Simulation summary

We ran r²SCAN+D3(BJ) on AuAg3TeSe (Cm, no. 8) and found that its E_form is -0.04 eV/atom.
When Ca3BN3 (P4/mmm, no. 123) is calculated with AFQMC, the cohesive energy Ec is 4.898 eV/atom.